## Ga2GeO5 in Pnnm, (110) surface
r2SCAN results
ionization potential: 7.9 eV

## trigonal Mg2Rb2Si2O7 in P-31m, (10-10)-oriented surface
r2SCAN results
ionization potential: 3.7 eV

## InAlS3 in P61, (11-20) surface
r²SCAN+rVV10 results
ionization potential: 6.4 eV

## β-SeO2 in Pmc21, (110) surface
r²SCAN+rVV10 results
ionization potential: 7.8 eV

## tetragonal Ga2MgSiN4 in I-42m, (102)-oriented surface
r²SCAN+rVV10 results
ionization potential: 5.3 eV

## monoclinic CaMgAsO4F in C2/c, (100)-oriented surface
r2SCAN results
ionization potential: 7.3 eV

## orthorhombic Zr2HfN4 in Pnma, (100)-oriented surface
r²SCAN+rVV10 results
ionization potential: 5.7 eV

## tetragonal Zn5Se4S in I-4, (210)-oriented surface
r²SCAN+rVV10 results
ionization potential: 6.0 eV

## orthorhombic ZnBiRbTe3 in Cmcm, (130)-oriented surface
r2SCAN results
ionization potential: 4.8 eV

## orthorhombic Cu2BaSe2, (210)-oriented surface
r2SCAN results
ionization potential: 4.1 eV

## MgTe in F-43m, (110) surface
r2SCAN results
ionization potential: 6.1 eV

## Na2ZnBr4 in Pnma, (100) surface
r2SCAN results
ionization potential: 7.4 eV

## γ-Y2Si2O7 in P21/c, (010) surface
r2SCAN results
ionization potential: 6.7 eV

## SrSeO4 in P21/c, (011) surface
r²SCAN+rVV10 results
ionization potential: 7.6 eV

## pyrochlore Y2Ge2O7 in Fd-3m, (211) surface
r2SCAN results
ionization potential: 6.1 eV

## triclinic CuGd3O6 in P-1, (1-10)-oriented surface
r2SCAN results
ionization potential: 5.9 eV

## Y6MoO12 in R-3, (0001) surface
r2SCAN results
ionization potential: 6.1 eV

## monoclinic GaAuTeSe in Cc, (010)-oriented surface
r²SCAN+rVV10 results
ionization potential: 5.8 eV

## cubic Cu3Dy3Sb4 in I-43d, (110)-oriented surface
r2SCAN results
remark: 4f levels left out
ionization potential: 3.5 eV

## CaHfS3 in Pnma, (121) surface
r²SCAN+rVV10 results
ionization potential: 6.4 eV

## trigonal Zn2CaAs2 in P-3m1, (10-11)-oriented surface
r²SCAN+rVV10 results
ionization potential: 4.0 eV

## Pb2PoTe in R-3m, (10-14) surface
r²SCAN+rVV10 results
ionization potential: 4.7 eV

## orthorhombic LiClO4 in Cmcm, (112)-oriented surface
r²SCAN+rVV10 results
ionization potential: 8.3 eV

## monoclinic HgCuAgSiS4 in Pc, (010)-oriented surface
r²SCAN+rVV10 results
ionization potential: 5.6 eV